First-principles data

AM05+U predicts that Na2ZnSnSe2S2 [C2] (remark: doubtful: it includes the strain energy of another functional's geometry) has a mixing energy relative to Na2ZnSnS4 and Na2ZnSnSe4 in the I-42m structure of 2.466 meV per atom. AM05+U gives Na2ZnSnSe3S [Cm, monoclinic] (remark: doubtful: it includes the strain energy of another functional's geometry) a mixing energy relative to Na2ZnSnS4 and Na2ZnSnSe4 in the I-42m structure of 2.150 meV per atom.